Calculated properties

a-InGaZnO (In:Ga:Zn = 1:3:2), Ga atom (bonded to 4 O at 1.82 to 1.94 Å), undefected host, quenched structure no. 1 by r²SCAN (remark: such values missed their lab check; a learned potential made the glass) → quadrupole interaction constant C_Q of the ⁷¹Ga nucleus -19.9 MHz, asymmetry parameter η of the electric field gradient tensor 0.42
gaseous tetrafluorooxotungsten (WOF4), W atom (bonded to O and 4 F), one molecule in free space by r2SCAN ΔSCF on r2SCAN+rVV10 geometries (remark: its lab check passed, but lacked some of these elements; its calibration, in a metal, may not carry over; functionals disagree widely; less sure for a transition metal in a compound) → binding energy E$_b$ of the tungsten 4f7/2 level with respect to the vacuum level on a scale anchored to one measured peak 44.68 eV
gas-phase dissociative ionization e⁻ + SiEt(OMe)2 → SiEt(OMe)⁺ + OCH3 + 2 e⁻ by ωB97M-V//ωB97X-D3(BJ) (remark: not checked against measurements) → thermochemical threshold at 0 K 10.93 eV
indium- and gadolinium-codoped wurtzite AlN, with 4.17% and 4.17% of cation sites occupied, respectively, single-domain, fully relaxed Al$_{44}$In$_2$Gd$_2$N$_{48}$ supercell, one special quasi-random structure by r2SCAN+rVV10 (remark: this method missed its lab check) → piezoelectric coefficient d$_{33}$ 5.8 pm/V, piezoelectric coefficient d$_{31}$ -2.5 pm/V, piezoelectric coefficient d$_{15}$ -3.2 pm/V, effective d33,f of a film clamped by its substrate, along c 4.29 pm/V
an isolated pair of neutral Ta and Os atoms, lowest electronic state found by scalar-relativistic r2SCAN → energy of the second-lowest electron configuration found relative to the lowest at r = 0.45 Å 0.60 eV, energy of the second-lowest electron configuration found relative to the lowest at r = 0.5 Å 0.09 eV, energy of the second-lowest electron configuration found relative to the lowest at r = 0.6 Å 0.75 eV, energy of the second-lowest electron configuration found relative to the lowest at r = 0.7 Å 0.61 eV, energy of the second-lowest electron configuration found relative to the lowest at r = 0.8 Å 0.39 eV, energy of the second-lowest electron configuration found relative to the lowest at r = 0.9 Å 0.05 eV
the reaction Ni(CH3NC(CH3)NCH2)(Me-amd)* → Ni(Me-amd)* + CH3NC(CH3)NCH2* on Ni/Si-terminated NiSi(111), Me-amd: N,N'-dimethylacetamidinate by r2SCAN+rVV10//rev-vdW-DF2 (remark: this method puts whole depositions too far uphill) → reaction energy for separately adsorbed reactants and products -0.32 eV
Ga(CH$_3$)$_3$ + Si$_2$H$_6$ → GaH(CH$_3$)$_2$ + CH$_3$SiH$_2$SiH$_3$ (gas-phase ligand exchange) by transition-state theory with Eckart tunneling on r2SCAN-D4//ωB97X-D3(BJ) (remark: not checked against measurements) → common logarithm of the high-pressure limiting rate coefficient in cm³ molecule⁻¹ s⁻¹ at 100 °C -28.9, common logarithm of the high-pressure limiting rate coefficient in cm³ molecule⁻¹ s⁻¹ at 200 °C -25.9, common logarithm of the high-pressure limiting rate coefficient in cm³ molecule⁻¹ s⁻¹ at 300 °C -23.9, common logarithm of the high-pressure limiting rate coefficient in cm³ molecule⁻¹ s⁻¹ at 400 °C -22.4
amorphous InGaZnO4, Ga atom (neighbours O at 1.85, 1.87, 1.89 and 1.95 Å; nearest metal Zn at 3.12 Å; 3.78 Å from the defect) at an O vacancy (charge +2; the missing O was bonded to 3 In and 1 Ga; nearest metals In at 2.2 Å, Ga at 2.2 Å, In at 2.4 Å, In at 2.9 Å and Zn at 3.5 Å) by r2SCAN ΔSCF (remark: not checked against measurements; a learned potential made the glass; without the cell's charged background, about 0.2 eV higher per unit of positive charge) → ΔBE(Ga 2p) relative to the Ga mean in the defect-free film 0.86 eV
sodium–chromium neutral-atom pair in isolation, pair energy minus the sum of the isolated-atom energies, lowest state found by scalar-relativistic LDA (remark: not checked against measurements) → potential energy of interaction with the atoms 1 Å apart 54.55 eV, potential energy of interaction with the atoms 1.1 Å apart 35.27 eV, potential energy of interaction with the atoms 1.2 Å apart 23.07 eV, potential energy of interaction with the atoms 1.3 Å apart 14.88 eV, potential energy of interaction with the atoms 1.4 Å apart 9.711 eV, potential energy of interaction with the atoms 1.5 Å apart 6.406 eV
gas-phase ion-pair formation e⁻ + SiH2(NsBu2) → SiH(NsBu2)⁺ + H⁻ + e⁻ by r2SCAN-D4//ωB97X-D3(BJ) (remark: not checked against measurements) → thermochemical threshold at 0 K 8.89 eV
unsupported 8-cation-layer slab model of the (110) surface of cubic fluorite CeO$_2$ (Fm-3m), NH-for-O exchange at a coverage of 2 per 42 Å² on each surface by HSE06 on r2SCAN+rVV10 geometries (remark: not checked against measurements; sensitive to the arrangement of H) → absolute vacuum-level difference between the two surfaces 0.00 eV, change in ionization potential relative to the bare film (from the bulk VBM, averaged over both surfaces) 0.09 eV
HF$_2$⁻-induced Ge–Ge cleavage of Ge(OH)$_3$-GeH$_3$ in water (cluster model for Ge), microsolvated by 3 extra waters, 1 mol/L etchant, associative route by ωB97M-V/C-PCM//B3LYP-D4 (remark: this method missed its lab check) → relative free energy of the product complex (PC) at 25 °C, with the sum of the isolated reactants set to zero -19.9 kJ mol⁻¹
β-Si3N4(0001) with 6.0 NH2 and 6.0 NH per nm², F atom (bonded to C; 2.2 Å above the adsorbate-free surface's top heavy atom; one of 3 alike) of intact adsorbed hexafluoroacetylacetone (enol), coverage 0.67 per nm² by PBEsol ΔSCF on r2SCAN+rVV10 geometries (remark: not checked against measurements; at best metastable, as a reacted form is lower) → F 1s core-electron binding energy (CEBE) shift referenced to an isolated Hhfac molecule (F attached to C, 1.35 Å from the adjacent heavy atom) -3.16 eV
bare tantalum(110), reaction MoOCl4 → MoOCl3* + Cl*, 1.23 nm² of surface per supercell by rev-vdW-DF2//r2SCAN+rVV10 (remark: not checked against measurements; other bonds change too) → energy of the adsorbed products relative to the separated reactants, with surface annealing -8.72 eV
cleavage of the TiF$_3$–F bond in gas-phase TiF$_4$ by CCSD(T)//ωB97X-D3(BJ) (remark: not checked against measurements) → bond strength (BDE, 0 K) 5.76 eV
aqueous-phase hydrolysis of the Ga-P linkage by water in the Ga(OH)$_2$(H$_2$O)-PH$_2$ cluster representing GaP, +2 explicit H2O, pure H2O, hydrolysis by ωB97M-V/SMD//B3LYP-D4 (remark: this method missed its lab check; includes the metal's uptake of water; the metal may hold too few waters) → E$_{elec}$(RC) rel. to isolated reactants -61.5 kJ mol⁻¹, electronic energy of the first transition state relative to the separated reactants (H transfer) 20.9 kJ/mol, electronic energy of the intermediate relative to the separated reactants (with the bond whole and no new group other than water on the metal) -29.4 kJ/mol, ΔE$_{elec}$ of the Ga–P bond-breaking transition state TS2 vs. separated reactants -41.0 kJ mol⁻¹, electronic energy change from the isolated reactants to the product complex -46.6 kJ mol⁻¹
adsorbed layer of chlorine atoms on the mixed Mo–N termination of beta-Mo$_2$N(001), slab area 1.08 × 10⁻¹⁴ cm² per cell by r2SCAN+rVV10//rev-vdW-DF2 (remark: not checked against measurements; a forced packing, past saturation) → mean formation energy per adsorbate at 12.0 per nm², against Cl$_2$(g) -2.01 eV
cyclo[C(C(CH)(CH$_3$))CHCHC(CH$_3$)CHCH](ads) → cyclo[C(C(C)(CH$_3$))CHCHC(CH$_3$)CHCH](ads) + H(ads) on Ru(0001) by optB88-vdW//rev-vdW-DF2 (remark: the same calculation in rev-vdW-DF2 missed its lab check) → activation barrier relative to the adsorbed reactant 0.40 eV
the gas-phase dissociative ionization e⁻ + Sn(iPr) → Sn + iPr⁺ + 2 e⁻ by ωB97M-V//ωB97X-D3(BJ) (remark: not checked against measurements; an atom's spin-orbit lowering may be too small) → thermochemical threshold at 0 K 9.08 eV
O$_2$ adsorption on OH- and H-covered Ge(100)-2×1, one OH and one H per dimer, all OH on the same side of the row, undissociated, 0.78 molecules/nm² by rev-vdW-DF2//r2SCAN+rVV10 (remark: not checked against measurements; at best metastable, as a reacted form is lower in r2SCAN+rVV10; a bond of the surface opens) → electronic adsorption energy ΔE$_{ads}$, exothermic negative -0.97 eV
bixbyite indium oxide, Cr$_{\mathrm{In}}$, In site with O coordination number 6 and average bond distance 2.19 Å, supercell moment 2 μB for charge +1, 3 μB for charge 0, metastable atomic arrangement for charge 0 by HSE06 + one-dimensional multiphonon theory (remark: the host also self-traps holes; such values missed their lab check badly, and real capture can be far faster) → direct non-radiative multiphonon capture cross-section for holes at 300 K, defect initially in charge state 0 4.3e-16 cm², direct non-radiative multiphonon capture cross-section for holes at 150 K, defect initially in charge state 0 4e-16 cm², direct non-radiative multiphonon capture cross-section for holes at 450 K, defect initially in charge state 0 5e-16 cm², nonradiative hole capture coefficient at 300 K, direct multiphonon emission, for a centre initially in charge state 0 2.2e-09 cm³/s, apparent activation energy E$_σ$ for hole capture at charge 0, from the cross-section near 300 K 0.01 eV
O-site N in amorphous In-Zn mixed oxide ([In]:[Zn] = 5:1), charge +1, as N bonded to an O, with O bonded to In at 2.22 Å, In at 2.45 Å, and N bonded to Zn at 1.91 Å, Zn at 1.97 Å, In at 2.11 Å by r²SCAN (remark: a learned potential made the glass) → O–N distance 1.517 angstrom, highest local vibrational mode frequency of the defect (harmonic, frozen host) 764 cm⁻¹, Bader charge q$_{Bader}$ of that O -0.86 e, Bader charge q$_{Bader}$ of that N -0.88 e
bare Mo(110), reaction [C4H9S]* + MoOF4 → F* + [C4H9S]MoOF3* at a full inhibitor layer of butanethiol (bound by BuSH → C4H9S* + ½ H2; 5.9 per nm²), less one molecule per cell,, 1.54 nm² cell by rev-vdW-DF2//r2SCAN+rVV10 (remark: not checked against measurements) → energy change of reaction from isolated reactants to adsorbed products -2.91 eV, ΔE$_r$ for non-interacting reactants going to non-interacting products 1.32 eV
layered hexagonal (held flat) ZnO, stress-free by r2SCAN+rVV10 → average volume per cation 22.41 Å^3, axial ratio 1.303